LAK on r2SCAN geometries run on amorphous indium gallium oxide with an atomic In:Ga ratio of 3:1, O atom (bonded to 2 In and 1 Ga; 3.72 Å from the defect) at interstitial H (charge +1; as a hydroxyl; nearest metals Ga at 2.5 Å, In at 2.5 Å, In at 2.6 Å, In at 2.6 Å and In at 3.1 Å) (remark: such values missed their lab check; a learned potential made the glass) finished: NQCC C_Q for ¹⁷O = 3.93 MHz
GGA-PBEsol run on a single Co adatom on Ta(110) under 1.5% of biaxial tension (remark: not checked against measurements; functionals disagree on its spin) finished: lowest hopping diffusion barrier = 0.607 eV
HSE06 on r2SCAN geometries run on amorphous indium zinc oxide with an atomic In:Zn ratio of 1:2, O atom (bonded to 1 In and 3 Zn at 1.99 to 2.23 Å), no defects, quench #7 (remark: such values missed their lab check; a learned potential made the glass) finished: NQCC C_Q for ¹⁷O = 2.02 MHz
RPBE//rev-vdW-DF2 run on CHC* + O* → C2* + OH* on Ir(100) (remark: not checked against measurements) finished: reaction energy with each species adsorbed separately = 0.73 eV
a mean-field microkinetic model on rev-vdW-DF2 (worse than guessing on published processes) run on thermal ALD of NiAl on Al-terminated NiAl(100) from NiCp(NO), then Al(CH3CH(CH2)CH3)3, doses: 10 Pa for 2 s then 100 Pa for 10 s, with 5 s purges (remark: this model missed its lab check; growth from the precursor alone may be false; the precursor already loosens a ligand as it lands; the model has no sink for the precursor's carbon, so any that stays limits growth; saturation is unsure, as dense layers rebuild the surface; no growth of NiAl, with solid AlN favoured; that may be false, as this functional puts deposition too far uphill; the co-reactant alone keeps depositing its own metal) finished: net number of Al atoms deposited per unit area per cycle at 100 °C = 0.00 atoms/nm², net number of Ni atoms deposited per unit area per cycle at 100 °C = 0.00 atoms/nm², net number of Al atoms deposited per unit area per cycle at 200 °C = 0.00 atoms/nm², net number of Ni atoms deposited per unit area per cycle at 200 °C = 0.00 atoms/nm²
PBEsol on r2SCAN+rVV10 geometries run on short-circuited oxide capacitor of tetragonal PbTiO3 (001) (P4mm) on SrRuO3(001) and under SrMoO3(001), both electrodes with SrO termination, 17 cation planes thick, ending in TiO2, cubic perovskite SrRuO3 and cubic perovskite SrMoO3 strained to fit the film, abrupt single-domain model, polarized away from the top interface (remark: not checked against measurements; carriers spilled into the film in r2SCAN+rVV10, so barriers and fields reflect a pinned band edge, not the interface) finished: out-of-plane electric field in the film (negative when opposite to the polarization) = -3.1 MV/cm
a mean-field microkinetic model on RPBE//rev-vdW-DF2 (worse than guessing on published processes) run on W-on-W(110) thermal ALD, Cp2WH2 pulse then H2 pulse, doses: 10 Pa for 2 s then 100 Pa for 10 s, with 5 s purges (remark: this model missed its lab check; the precursor already loosens a ligand as it lands; the model has no sink for the precursor's carbon, so any that stays limits growth; no growth of W, with solid C favoured; that may be false, as this functional puts deposition too far uphill) finished: net number of W atoms deposited per unit area per cycle at 100 °C = 0.00 atoms/nm², net number of W atoms deposited per unit area per cycle at 200 °C = 0.00 atoms/nm², net number of W atoms deposited per unit area per cycle at 400 °C = 0.0056 atoms/nm²
harmonic transition-state theory on r2SCAN+rVV10//rev-vdW-DF2 run on dissociation of adsorbed H2O into OH* and H* on Al-terminated ZrAl3(110) (D0₂₃ structure) (remark: the same calculation in rev-vdW-DF2 missed its lab check on barriers) finished: log10 of the forward rate constant in s⁻¹ at 200 °C = 8.9, log10 of the forward rate constant in s⁻¹ at 300 °C = 9.5, log10 of the forward rate constant in s⁻¹ at 400 °C = 9.9, log10 of the reverse rate constant in s⁻¹ at 300 °C, per site at unit coverages = -3.1, common logarithm of the reaction probability per molecule striking the surface from the gas at 300 °C = -0.4
GGA-PBEsol run on polar o-Hf0.5Zr0.5O2 co-doped on the cation sublattice with La (12.5%) and Mo (6.25%), cell relaxed to zero stress, single Hf13Zr13La4Mo2O64 SQS, all units switched together via the tetragonal structure (remark: not checked against measurements; probably an upper bound) finished: ΔE_sw (switching barrier) = 11.4 meV per formula unit
HISS run on monoclinic HfO2, complex formed by a Ba atom occupying a Hf lattice site and an interstitial H atom, spin magnetic moments of 0 and 1 μB in charge states +1 and 0, respectively (remark: a lower electronic state was found; one charge is never the lowest (negative U); the carrier changes its orbital on the way; such barriers missed their lab check, and real ones can be far lower) finished: Marcus barrier height for electron trapping at the defect with charge +1 = 0.05 eV
harmonic transition-state theory on RPBE//rev-vdW-DF2 run on surface reaction MoO2Br2_ads → MoO2Br_ads + Br_ads on Mo(321) with 16.2 × 10¹⁴ cm⁻² of preadsorbed B, lateral cell area: 1.11 nm² (remark: the search may have missed a lower arrangement of the layer; may be too fast, as any rise to the separated fragments isn't counted) finished: common logarithm of the reaction probability per molecule striking the surface from the gas at 300 °C = 0.0
r2SCAN ΔSCF run on Al2O3 (amorphous) between the (110) faces of two tungsten electrodes, W atom (bonded to 2 O at 2.18 to 2.45 Å and 8 W at 2.72 to 3.19 Å; in the electrode's outer plane) in a stack (remark: atoms' shifts narrowly missed their lab check; one small model of the interface; the stack has a lower, rebuilt form) finished: W 4f7/2 core-electron binding energy (CEBE) from the Fermi level, with one-line calibration to experiment = 31.35 eV, W 4f BE shift vs. the electrode-interior average = 0.25 eV
r2SCAN ΔSCF on r2SCAN+rVV10 geometries run on uncovered (0001) face of titanium, C atom (in C2H3O; bonded to O and C, and to 3 Ti of the surface) of reacted acetic acid (split into C2H3O (on Ti) and OH (on Ti)), adsorption density 0.84 nm⁻² (remark: not checked against measurements; other products may be lower) finished: C 1s CLS (reference: C bonded to 2 O and C in AcOH gas, adsorbate-free surface WF added) = -6.34 eV, ΔBE_initial(C 1s) vs C bonded to 2 O and C in gas-phase AcOH (adsorbate-free surface WF added) = -1.70 eV, screening contribution to the C 1s binding energy shift with respect to C bound to 2 O and C in gaseous AcOH (adsorbate-free surface work function added) = -4.64 eV
PBEsol on rescaled r2SCAN geometries run on Al3Sc (Pm-3m), free-standing 1.3 nm thick (110) film, 9 atomic layers, both faces Al-terminated, with 4.2 O atoms/nm² adsorbed in an ordered layer on the top face (remark: not checked against measurements) finished: oxygen adsorption energy ΔE_ads per adatom (referenced to ½ O2, negative if favorable, without zero-point correction) = -4.15 eV
harmonic transition-state theory on RPBE//rev-vdW-DF2 run on the reaction Ru(acac)2(CO)2* → Ru(CH3C(O)CC(CH3)O)(acac)(CO)2* + H* on Al-terminated RuAl(100) precovered with 11.2 H per nm², 1.61 nm² cell, acac: acetylacetonate (remark: the barrier may be far too high, as the path may not begin at the reactant's lowest pose; any barrier to entering the layer is left out; may be too fast, as any rise to the separated fragments isn't counted) finished: common logarithm of the reaction probability per surface collision from the gas phase at 300 °C, layer blocking not included = -4.2
r²SCAN run on amorphous Ga-Zn oxide (Ga:Zn = 1:5), O atom (bonded to 1 Ga and 3 Zn; to 3 Zn without the defect; 2.57 Å from the defect) at an O vacancy with one H 2.8 Å away (charge -1; as H on metal; the missing O was bonded to 1 Ga and 2 Zn; the metals nearest to the vacant site are Zn at 1.5 Å, Ga at 1.6 Å, Zn at 1.9 Å, Zn at 3.2 Å and Zn at 3.5 Å) (remark: not checked against measurements; a learned potential made the glass; metals trap two of the electrons, and in HSE06 such forms are almost never as stable as charge +1; without the cell's charged background, about 0.2 eV higher per unit of positive charge; with the core hole its sign may differ) finished: initial-state O 1s core-level shift (CLS) from the mean O binding energy in the defect-free film = 0.06 eV, initial-state ΔBE(O 1s) vs. the same atom without the defect = 0.25 eV